Relaxed structures from a DFT study of Zn on Al's site near the interface of amorphous Al2O3 on amorphous In3GaZn2O8

They can include metastable forms and reference structures, such as a clean host or a free molecule. Learned potentials proposed many of the starting structures, and made any amorphous part.

A periodic cell (Al51Ga10In30O158Zn21, charge -1), relaxed in r2SCAN:
270
Lattice="11 0 0 0 11 0 0 0 26.1985" pbc="T T T"
O 7.522 9.504 0.248
In 8.281 3.516 0.337
O 0.142 10.312 0.391
O 5.618 7.101 0.568
In 2.566 3.749 0.682
Zn 6.863 0.234 0.824
Zn 3.567 0.342 0.754
O 9.195 5.189 1.049
Ga 5.758 5.238 1.063
In 3.534 7.461 1.129
In 9.383 9.267 1.131
O 6.001 3.189 1.156
In 10.923 6.349 1.263
O 1.414 7.807 1.319
O 3.882 5.21 1.436
Zn 0.051 2.348 1.592
O 9.185 2.261 1.692
O 3.31 9.691 1.726
O 3.371 2.01 1.834
Zn 1.343 9.774 1.929
O 9.368 7.567 2.436
O 5.854 0.111 2.461
O 1.317 3.521 2.499
O 0.894 0.766 2.628
O 8.82 10.595 2.667
In 5.313 2.118 2.809
O 6.518 5.633 2.784
Zn 8.448 5.736 2.753
O 4.009 7.273 3.197
Ga 2.286 1.782 3.409
Zn 4.12 5.205 3.44
Ga 10.351 0.117 3.547
Zn 8.861 2.73 3.514
O 0.52 6.49 3.576
In 4.269 9.568 3.575
O 0.201 9.434 3.653
O 7.147 2.007 3.95
O 9.431 4.503 4.026
Ga 10.172 7.747 4.125
O 3.556 0.523 4.226
O 4.673 3.533 4.209
Zn 2.287 7.154 4.187
In 7.259 10.731 4.185
In 0.631 4.449 4.306
O 6.109 8.98 4.283
O 10.035 1.536 4.632
In 6.356 6.928 4.561
O 2.631 5.343 4.84
O 1.768 2.609 4.999
O 8.504 7.14 5.026
O 2.924 8.748 5.179
Zn 1.154 9.501 5.365
In 6.3 2.913 5.633
O 8.819 10.184 5.634
O 6.82 5.019 5.697
O 10.828 8.098 5.912
O 6.321 0.547 5.994
Zn 4.272 0.57 6.015
In 8.934 5.026 6.058
In 3.107 3.923 6.205
O 0.084 4.849 6.318
O 5.152 6.969 6.302
In 9.153 1.078 6.488
Zn 1.189 1.58 6.556
O 4.504 2.43 6.639
O 8.137 2.984 6.763
In 8.851 8.418 6.851
O 1.224 10.647 6.867
Zn 0.384 6.574 7.056
In 3.857 8.303 7.094
Zn 5.838 5.502 7.33
O 10.634 1.878 7.609
O 4.273 10.345 7.592
O 9.347 6.451 7.669
O 2.104 2.873 7.772
O 1.775 7.774 7.873
O 7.154 8.768 8.021
In 6.402 10.782 7.987
O 4.152 4.755 8.105
Ga 0.924 9.481 8.219
O 8.324 0.572 8.386
In 3.981 2.577 8.714
O 10.167 9.189 8.811
O 5.928 1.729 8.92
In 7.766 2.783 8.858
O 6.821 4.83 8.928
In 0.378 3.044 9.109
O 4.34 8.074 9.241
Zn 8.627 5.611 9.254
O 9.442 3.864 9.701
Zn 2.302 7.504 9.803
In 6.55 8.199 9.938
O 1.789 9.683 9.851
In 3.923 10.14 9.855
O 3.229 1.109 10.016
In 9.286 0.075 10.134
In 4.838 5.202 10.066
O 6.037 10.244 10.21
Ga 10.164 8.06 10.344
O 1.839 3.747 10.408
O 8.507 7.215 10.417
O 10.824 1.392 10.454
O 0.544 6.919 10.621
Zn 1.466 0.46 10.678
O 4.638 3.254 10.74
Zn 5.961 1.619 10.916
O 7.955 1.659 10.875
O 3.212 6.312 11.063
O 6.021 6.508 11.157
O 9.861 9.526 11.522
Ga 3.003 2.744 11.571
In 9.268 2.923 11.83
In 1.439 5.315 11.846
O 3.723 9.54 12.005
Zn 7.889 6.366 12.13
O 2.103 1.289 12.34
In 4.487 7.491 12.29
O 10.855 4.006 12.421
O 7.957 4.508 12.57
O 5.298 1.238 12.686
O 6.252 8.587 12.657
Zn 5.519 10.356 12.76
O 2.895 4.074 12.859
O 10.017 1.402 13.321
Ga 9.921 8.963 13.292
O 8.703 7.558 13.49
Ga 0.836 1.435 13.619
In 2.455 9.469 13.639
O 0.624 8.375 13.728
O 0.918 5.657 14.023
O 3.404 7.523 14.002
Al 10.964 4.214 14.145
Ga 5.885 2.053 14.197
O 5.682 3.899 14.232
Al 7.537 4.205 14.258
Zn 3.852 4.5 14.358
O 7.693 2.406 14.474
In 7.131 8.509 14.563
O 1.31 10.94 14.585
O 6.343 10.453 14.658
O 0.927 2.876 14.755
O 9.407 9.916 14.817
Al 0.753 7.087 14.944
O 9.436 4.495 14.986
In 9.139 1.076 15.219
O 7.275 5.698 15.329
O 3.068 9.382 15.712
O 10.208 7.243 15.85
Al 3.642 7.632 15.846
O 5.235 1.568 15.922
O 4.047 5.761 15.899
Al 8.969 5.957 15.922
O 5.621 7.674 15.927
O 1.922 6.887 16.22
Al 6.136 0.058 16.276
O 2.997 3.523 16.299
Al 9.765 8.948 16.301
Al 1.822 10.514 16.273
Al 5.772 5.843 16.375
Al 1.223 2.642 16.518
O 8.078 8.46 16.61
O 10.383 2.06 16.712
Al 2.366 5.192 16.692
O 7.817 0.39 16.787
O 2.05 1.134 16.884
O 0.283 9.711 16.937
Al 4.531 2.864 16.954
O 0.631 4.32 17.045
O 5.734 4.174 17.216
Al 9.774 3.581 17.418
O 5.494 9.841 17.381
O 8.876 5.151 17.496
Al 6.536 8.271 17.475
O 8.032 2.875 17.836
O 3.861 7.747 17.855
O 6.62 6.404 17.953
Al 7.267 4.454 18.107
O 2.588 10.244 18.209
Al 7.9 1.219 18.343
Al 4.09 9.402 18.342
O 4.195 2.024 18.448
O 2.541 5.307 18.448
Al 2.523 1.124 18.716
Al 0.832 9.619 18.675
O 1.42 2.587 18.795
Al 2.714 6.966 18.945
Al 1.102 4.38 19.093
O 1.321 7.991 19.142
O 6.457 0.596 19.171
O 10.173 3.497 19.215
O 6.833 8.554 19.228
O 10.148 9.093 19.274
O 9.317 0.88 19.355
O 0.014 5.747 19.449
O 0.793 0.23 19.534
Al 10.873 1.857 19.529
Al 7.211 6.822 19.678
O 7.508 4.743 19.865
Al 10.662 7.436 19.909
Al 5.054 1.536 19.955
Al 9.427 5.044 20.021
O 8.914 6.819 20.06
O 4.53 9.367 20.126
Al 6.366 9.988 20.295
Al 9.453 10.352 20.254
O 3.345 0.876 20.397
O 3.432 6.789 20.543
O 5.922 6.391 20.838
O 5.908 2.837 20.929
O 1.816 4.322 20.903
O 7.955 10.225 21.08
O 0.419 1.93 21.262
Al 6.113 4.645 21.302
Al 4.826 7.759 21.302
O 5.547 0.365 21.398
Al 0.939 0.211 21.456
O 2.053 9.829 21.496
Al 3.768 10.459 21.494
Al 2.943 5.496 21.63
O 0.177 7.404 21.601
O 9.812 4.663 21.723
O 10.394 10.424 21.707
O 6.178 8.778 21.93
Al 1.357 3.104 22.108
O 4.346 4.537 22.164
Al 6.445 1.697 22.265
Al 1.702 8.173 22.378
Al 0.163 5.788 22.588
O 3.639 8.341 22.562
O 8.137 2.186 22.685
Al 7.554 9.533 22.657
O 7.191 4.792 22.789
O 1.946 6.335 22.804
Al 8.752 3.908 22.922
O 2.752 2.388 22.987
O 3.946 10.912 23.311
O 0.975 0.439 23.382
O 0.708 4.085 23.371
Al 10.466 10.017 23.406
Al 4.114 3.39 23.505
O 8.984 8.904 23.476
O 7.018 0.038 23.594
O 5.567 2.381 23.668
O 0.729 8.833 23.765
Al 2.593 0.845 23.886
O 5.095 6.434 23.855
O 10.097 6.01 23.96
Al 8.358 1.261 24.227
Al 6.594 5.728 24.2
Al 4.208 7.858 24.162
Al 5.372 10.768 24.36
O 9.792 0.308 24.529
Al 9.299 7.428 24.486
O 9.304 3.502 24.579
O 7.586 7.08 24.815
O 5.445 9.058 24.76
Al 0.012 4.001 24.977
O 3.976 3.396 25.283
Al 0.43 0.661 25.409
O 2.998 7.895 25.372
O 6.547 4.559 25.531
O 2.257 0.59 25.555
O 7.428 1.766 25.642
Al 5.662 2.609 25.593
Zn 1.127 8.431 25.601
O 5.15 0.759 25.812
O 0.396 2.403 25.822
Al 6.585 8.182 25.815
O 10.131 7.833 25.966
O 0.948 4.958 26.16

A periodic cell (Al51Ga10In30O158Zn21, net moment 1 μB), relaxed in r2SCAN:
270
Lattice="11 0 0 0 11 0 0 0 26.1985" pbc="T T T"
O 7.506 9.482 0.248
In 8.305 3.495 0.314
In 2.528 3.856 0.587
O 5.65 7.095 0.562
O 10.963 10.475 0.7
Zn 3.462 0.428 0.758
Zn 6.822 0.184 0.869
Ga 5.78 5.229 1.047
O 9.261 5.165 1.038
O 5.999 3.182 1.142
In 3.587 7.461 1.125
In 9.338 9.19 1.165
O 1.437 7.713 1.259
O 3.908 5.223 1.433
In 0.072 6.137 1.474
O 9.182 2.288 1.748
Zn 0.018 2.712 1.699
O 3.242 9.74 1.719
O 3.282 2.129 1.891
Zn 1.293 9.616 1.861
O 1.076 4.208 2.298
O 5.776 0.136 2.495
O 9.406 7.532 2.475
O 0.841 1.088 2.603
Zn 8.457 5.739 2.719
O 8.74 10.58 2.671
In 5.31 2.172 2.802
O 6.53 5.635 2.782
O 3.998 7.322 3.195
Ga 10.332 0.241 3.334
Zn 4.113 5.223 3.424
Ga 2.344 1.672 3.484
In 4.271 9.574 3.547
Zn 8.837 2.773 3.574
O 0.212 9.565 3.615
O 0.552 6.644 3.705
O 7.123 2.022 3.956
O 9.444 4.548 4.045
O 4.675 3.559 4.232
Ga 10.15 7.845 4.175
In 7.248 10.741 4.214
O 3.512 0.471 4.294
Zn 2.33 7.224 4.278
O 6.102 8.983 4.275
In 0.652 4.566 4.353
O 9.989 1.5 4.621
In 6.387 6.938 4.567
O 1.77 2.7 4.917
O 2.672 5.394 4.854
O 8.507 7.177 5.072
O 2.927 8.825 5.226
Zn 1.148 9.606 5.342
In 6.301 2.911 5.657
O 6.828 5.027 5.715
O 8.726 10.164 5.708
O 10.816 8.214 5.947
O 6.304 0.561 6.013
Zn 4.28 0.554 6.06
In 8.945 5.047 6.081
In 3.152 3.962 6.195
O 0.104 4.918 6.345
O 5.15 6.973 6.3
In 9.166 1.045 6.484
Zn 1.157 1.683 6.495
O 4.487 2.427 6.638
O 8.149 2.983 6.76
In 8.829 8.431 6.921
O 1.089 10.757 6.864
Zn 0.378 6.654 7.058
In 3.876 8.315 7.126
Zn 5.85 5.528 7.343
O 10.602 2.126 7.474
O 4.275 10.352 7.622
O 2.092 2.891 7.742
O 9.35 6.466 7.691
O 1.784 7.825 7.865
In 6.425 10.79 8.009
O 4.156 4.756 8.091
O 7.14 8.778 8.106
Ga 0.906 9.52 8.2
O 8.367 0.598 8.394
In 3.984 2.575 8.712
O 10.162 9.192 8.819
O 5.943 1.744 8.901
In 7.777 2.789 8.863
O 6.815 4.838 8.917
In 0.373 3.09 9.132
Zn 8.615 5.626 9.272
O 4.347 8.086 9.27
O 9.432 3.877 9.716
Zn 2.298 7.529 9.81
O 1.783 9.699 9.83
In 3.919 10.146 9.871
O 3.229 1.119 10.005
In 4.833 5.201 10.075
In 6.559 8.244 10.051
In 9.267 0.065 10.176
O 6.033 10.307 10.229
O 10.837 1.372 10.336
O 1.862 3.758 10.393
O 8.513 7.218 10.44
Ga 10.172 8.06 10.351
O 0.551 6.917 10.613
Zn 1.466 0.463 10.67
O 4.643 3.247 10.722
Zn 5.961 1.583 10.909
O 7.957 1.656 10.881
O 3.209 6.311 11.05
O 6.026 6.482 11.175
O 9.865 9.523 11.531
Ga 3.014 2.739 11.572
In 9.243 2.923 11.866
In 1.444 5.314 11.855
O 3.714 9.524 12.002
Zn 7.9 6.345 12.142
O 2.084 1.295 12.319
In 4.489 7.472 12.293
O 10.866 3.976 12.414
O 7.948 4.493 12.576
O 6.266 8.603 12.588
O 5.271 1.242 12.681
Zn 5.489 10.359 12.771
O 2.906 4.071 12.851
O 10.015 1.377 13.3
Ga 9.917 8.953 13.303
O 8.691 7.552 13.486
Ga 0.835 1.417 13.621
In 2.443 9.432 13.634
O 0.614 8.344 13.72
O 0.91 5.639 14.013
O 3.405 7.491 13.992
Al 10.967 4.19 14.147
Ga 5.87 2.043 14.197
O 5.678 3.886 14.233
Al 7.528 4.185 14.265
Zn 3.846 4.477 14.369
O 7.688 2.38 14.45
In 7.114 8.487 14.546
O 6.311 10.419 14.644
O 1.307 10.913 14.566
O 0.926 2.852 14.758
O 9.4 9.904 14.819
Al 0.742 7.063 14.946
O 9.431 4.47 14.98
In 9.133 1.057 15.217
O 7.271 5.676 15.327
O 3.068 9.353 15.693
O 10.197 7.22 15.846
Al 3.64 7.606 15.843
O 5.225 1.545 15.917
O 4.041 5.738 15.9
Al 8.961 5.933 15.925
O 5.617 7.65 15.91
O 1.919 6.864 16.211
Al 6.117 0.029 16.264
O 2.994 3.498 16.299
Al 9.757 8.926 16.301
Al 1.824 10.484 16.256
Al 5.765 5.817 16.374
Al 1.226 2.614 16.532
O 8.069 8.436 16.595
O 10.379 2.03 16.707
Al 2.357 5.167 16.689
O 7.795 0.364 16.774
O 2.06 1.099 16.863
O 0.288 9.676 16.913
Al 4.52 2.831 16.965
O 0.621 4.304 17.029
O 5.723 4.145 17.216
Al 9.765 3.554 17.405
O 5.491 9.813 17.375
O 8.864 5.121 17.493
Al 6.535 8.248 17.468
O 8.022 2.839 17.82
O 3.866 7.718 17.849
O 6.612 6.381 17.944
Al 7.258 4.414 18.101
O 2.595 10.203 18.195
Al 7.881 1.183 18.338
O 2.538 5.277 18.443
Al 4.098 9.37 18.35
O 4.185 1.982 18.459
Al 0.835 9.572 18.649
Al 2.513 1.08 18.702
O 1.41 2.559 18.743
Al 2.719 6.935 18.938
Al 1.1 4.347 19.085
O 1.309 7.939 19.111
O 6.446 0.561 19.19
O 10.159 3.466 19.2
O 6.839 8.53 19.224
O 10.143 9.059 19.245
O 9.307 0.837 19.331
O 0.795 0.203 19.47
Al 10.857 1.824 19.484
O 0.01 5.704 19.462
Al 7.206 6.795 19.663
O 7.497 4.698 19.858
Al 10.653 7.402 19.884
Al 5.033 1.487 19.972
Al 9.413 5.009 20.01
O 8.907 6.784 20.037
O 4.55 9.33 20.131
Al 9.448 10.313 20.241
Al 6.371 9.956 20.307
O 3.319 0.824 20.413
O 3.438 6.764 20.538
O 5.925 6.352 20.827
O 5.904 2.789 20.942
O 1.826 4.275 20.884
O 7.956 10.218 21.087
O 0.418 1.898 21.2
Al 6.111 4.606 21.289
Al 4.849 7.729 21.29
Al 0.966 0.159 21.359
O 5.529 0.317 21.432
O 2.044 9.726 21.387
Al 3.746 10.388 21.519
Al 2.953 5.45 21.606
O 0.161 7.371 21.583
O 9.769 4.657 21.728
O 10.412 10.368 21.67
O 6.219 8.726 21.94
Al 1.346 3.05 22.086
O 4.35 4.5 22.166
Al 6.439 1.653 22.271
Al 1.706 8.136 22.316
Al 0.17 5.757 22.532
O 3.663 8.351 22.541
O 8.139 2.113 22.72
Al 7.599 9.496 22.659
O 7.18 4.735 22.779
O 1.961 6.316 22.767
Al 8.729 3.834 22.9
O 2.724 2.369 23.023
O 1.021 0.351 23.188
O 0.682 4.067 23.312
Al 10.604 10.079 23.406
O 3.89 10.891 23.354
Al 4.108 3.344 23.499
O 9.058 8.948 23.501
O 7.021 10.972 23.634
O 5.561 2.325 23.684
O 5.142 6.434 23.833
O 0.802 8.79 23.776
Al 2.501 0.812 23.899
O 10.225 6.033 24.001
Al 4.223 7.836 24.128
Al 6.63 5.707 24.18
Al 8.347 1.159 24.25
Al 5.338 10.759 24.372
Al 9.353 7.45 24.474
O 9.891 0.365 24.582
O 9.285 3.594 24.572
O 7.631 7.079 24.778
O 5.408 9.047 24.781
Al 10.966 4.215 24.909
O 3.991 3.394 25.283
O 3.018 7.763 25.353
O 6.578 4.566 25.539
Zn 1.119 7.922 25.462
O 2.09 0.612 25.575
Al 5.66 2.577 25.595
Al 0.296 0.791 25.745
O 7.433 1.725 25.659
O 5.101 0.747 25.843
Al 6.593 8.164 25.773
O 0.366 2.59 25.921
O 1.051 5.166 25.964
O 10.189 7.846 25.965

A periodic cell (Al51Ga10In30O158Zn21, charge +1), relaxed in r2SCAN:
270
Lattice="11 0 0 0 11 0 0 0 26.1985" pbc="T T T"
In 8.302 3.49 0.306
O 7.503 9.476 0.253
In 2.536 3.85 0.592
O 5.649 7.094 0.577
O 10.969 10.459 0.687
Zn 3.458 0.424 0.755
Zn 6.803 0.176 0.86
Ga 5.779 5.223 1.049
O 9.264 5.156 1.043
O 5.989 3.174 1.145
In 3.588 7.46 1.127
In 9.336 9.191 1.167
O 1.433 7.715 1.254
O 3.907 5.223 1.438
In 0.079 6.127 1.471
Zn 0.026 2.691 1.692
O 3.242 9.736 1.721
O 9.181 2.301 1.755
O 3.279 2.122 1.896
Zn 1.293 9.623 1.87
O 1.071 4.194 2.302
O 5.779 0.128 2.502
O 9.405 7.529 2.473
O 0.839 1.072 2.609
Zn 8.457 5.739 2.719
O 8.748 10.584 2.677
In 5.306 2.165 2.808
O 6.53 5.628 2.788
O 4.001 7.323 3.196
Ga 10.335 0.233 3.357
Zn 4.118 5.223 3.424
Ga 2.342 1.663 3.488
In 4.276 9.574 3.546
Zn 8.836 2.774 3.58
O 0.214 9.557 3.62
O 0.555 6.64 3.698
O 7.122 2.022 3.958
O 9.439 4.548 4.049
O 4.679 3.561 4.243
Ga 10.152 7.837 4.173
In 7.25 10.741 4.215
O 3.52 0.47 4.296
Zn 2.332 7.221 4.276
O 6.101 8.985 4.297
In 0.652 4.561 4.352
O 9.988 1.504 4.627
In 6.391 6.938 4.562
O 2.671 5.391 4.847
O 1.771 2.691 4.922
O 8.507 7.177 5.074
O 2.93 8.82 5.226
Zn 1.152 9.599 5.347
In 6.309 2.905 5.664
O 6.827 5.032 5.728
O 8.73 10.171 5.718
O 10.814 8.213 5.946
O 6.309 0.559 6.018
Zn 4.284 0.546 6.063
In 8.948 5.047 6.085
In 3.17 3.953 6.172
O 0.104 4.922 6.342
O 5.142 6.962 6.296
In 9.18 1.052 6.496
Zn 1.173 1.683 6.513
O 4.493 2.419 6.643
O 8.151 2.985 6.764
In 8.83 8.431 6.926
O 1.109 10.754 6.864
Zn 0.382 6.655 7.06
In 3.871 8.314 7.124
Zn 5.847 5.533 7.343
O 10.62 2.115 7.488
O 4.281 10.347 7.625
O 2.101 2.918 7.741
O 9.353 6.466 7.692
O 1.782 7.826 7.867
In 6.428 10.786 8.014
O 4.167 4.765 8.09
O 7.138 8.769 8.114
Ga 0.909 9.523 8.204
O 8.368 0.598 8.398
In 3.987 2.579 8.712
O 10.164 9.194 8.816
O 5.945 1.747 8.905
In 7.782 2.787 8.868
O 6.813 4.846 8.907
In 0.369 3.095 9.138
Zn 8.619 5.628 9.272
O 4.323 8.081 9.271
O 9.427 3.882 9.717
Zn 2.316 7.526 9.809
O 1.782 9.706 9.834
In 3.918 10.148 9.873
O 3.223 1.124 9.999
In 4.842 5.204 10.082
In 6.577 8.253 10.073
In 9.271 0.07 10.182
O 6.029 10.307 10.222
O 10.836 1.381 10.349
Ga 10.183 8.066 10.349
O 1.86 3.764 10.395
O 8.527 7.216 10.442
O 0.57 6.926 10.604
Zn 1.463 0.466 10.671
O 4.641 3.249 10.722
Zn 5.964 1.581 10.912
O 7.957 1.658 10.882
O 3.218 6.306 11.059
O 6.035 6.488 11.176
O 9.87 9.526 11.529
Ga 3.011 2.74 11.568
In 9.242 2.921 11.875
In 1.438 5.324 11.858
O 3.722 9.528 12.004
Zn 7.919 6.341 12.146
O 2.084 1.3 12.316
In 4.499 7.472 12.302
O 10.862 3.988 12.412
O 7.946 4.492 12.574
O 6.273 8.615 12.579
O 5.265 1.245 12.678
O 2.909 4.076 12.849
Zn 5.482 10.362 12.784
O 10.015 1.381 13.299
Ga 9.919 8.959 13.303
O 8.692 7.558 13.482
Ga 0.834 1.418 13.62
In 2.442 9.431 13.632
O 0.615 8.343 13.713
O 0.916 5.641 14.014
O 3.405 7.492 13.991
Al 10.965 4.196 14.147
Ga 5.869 2.049 14.194
O 5.675 3.891 14.226
Al 7.526 4.189 14.265
O 7.687 2.384 14.441
Zn 3.841 4.471 14.383
In 7.121 8.49 14.549
O 6.308 10.419 14.639
O 1.306 10.914 14.559
O 0.932 2.858 14.751
O 9.395 9.908 14.817
Al 0.742 7.067 14.946
O 9.431 4.474 14.981
In 9.129 1.06 15.215
O 7.271 5.681 15.325
O 3.071 9.358 15.687
O 10.196 7.225 15.843
Al 3.641 7.612 15.844
O 5.223 1.55 15.909
O 4.041 5.746 15.901
Al 8.961 5.938 15.926
O 5.619 7.656 15.907
O 1.918 6.871 16.211
Al 6.113 0.034 16.261
O 2.996 3.506 16.286
Al 9.756 8.932 16.301
Al 1.826 10.489 16.251
Al 5.766 5.823 16.373
Al 1.226 2.618 16.528
O 8.069 8.442 16.595
O 10.38 2.037 16.697
Al 2.356 5.174 16.686
O 7.791 0.371 16.768
O 2.064 1.105 16.854
O 0.289 9.682 16.906
Al 4.522 2.838 16.958
O 0.621 4.309 17.028
O 5.726 4.149 17.209
Al 9.765 3.558 17.401
O 5.491 9.818 17.374
O 8.869 5.129 17.497
Al 6.534 8.254 17.468
O 8.025 2.845 17.818
O 3.864 7.726 17.845
O 6.612 6.385 17.944
Al 7.258 4.42 18.099
O 2.594 10.209 18.189
Al 7.88 1.189 18.334
Al 4.097 9.376 18.347
O 2.535 5.28 18.441
O 4.186 1.99 18.451
Al 0.832 9.579 18.641
Al 2.515 1.085 18.693
O 1.407 2.557 18.735
Al 2.714 6.941 18.928
Al 1.102 4.343 19.081
O 1.302 7.945 19.107
O 6.446 0.567 19.187
O 10.164 3.473 19.198
O 6.835 8.533 19.226
O 10.136 9.064 19.233
O 9.306 0.842 19.328
O 0.793 0.202 19.47
Al 10.857 1.824 19.484
O 0.018 5.707 19.482
Al 7.202 6.798 19.664
O 7.497 4.705 19.858
Al 10.645 7.412 19.869
Al 5.035 1.5 19.963
Al 9.408 5.008 20.012
O 8.909 6.787 20.033
O 4.545 9.338 20.131
Al 9.443 10.316 20.235
Al 6.369 9.964 20.303
O 3.32 0.838 20.404
O 3.434 6.766 20.527
O 5.922 6.358 20.832
O 5.903 2.798 20.939
O 1.829 4.261 20.874
O 7.953 10.217 21.087
O 0.415 1.893 21.201
Al 6.109 4.612 21.291
Al 4.84 7.737 21.28
Al 0.962 0.154 21.358
O 5.526 0.327 21.427
O 2.056 9.731 21.395
Al 3.752 10.416 21.505
Al 2.954 5.443 21.584
O 0.164 7.376 21.575
O 9.764 4.656 21.729
O 10.413 10.355 21.663
O 6.204 8.732 21.945
Al 1.348 3.043 22.082
O 4.347 4.504 22.167
Al 6.434 1.663 22.268
Al 1.724 8.136 22.314
Al 0.159 5.742 22.533
O 3.654 8.315 22.55
O 8.134 2.109 22.723
O 1.942 6.303 22.737
Al 7.593 9.492 22.656
O 7.178 4.735 22.783
Al 8.725 3.829 22.901
O 2.724 2.364 23.022
O 1.014 0.341 23.193
O 0.68 4.058 23.309
O 3.889 10.882 23.346
Al 10.594 10.072 23.399
Al 4.105 3.348 23.5
O 9.053 8.94 23.495
O 7.015 10.962 23.637
O 5.558 2.328 23.685
O 0.785 8.764 23.769
Al 2.501 0.805 23.894
O 5.131 6.41 23.883
O 10.222 6.032 23.998
Al 4.221 7.823 24.136
Al 8.337 1.147 24.249
Al 6.635 5.699 24.191
Al 5.334 10.747 24.367
Al 9.351 7.446 24.471
O 9.881 0.351 24.578
O 9.284 3.594 24.573
O 7.632 7.075 24.786
O 5.4 9.037 24.789
Al 10.97 4.193 24.91
O 3.989 3.39 25.286
O 3 7.762 25.353
Zn 1.113 7.961 25.477
O 2.091 0.603 25.57
Al 5.655 2.568 25.596
O 6.587 4.562 25.552
Al 0.294 0.775 25.728
O 7.43 1.718 25.661
O 5.097 0.738 25.84
Al 6.59 8.158 25.777
O 0.353 2.571 25.918
O 1.05 5.145 25.969
O 10.192 7.841 25.966
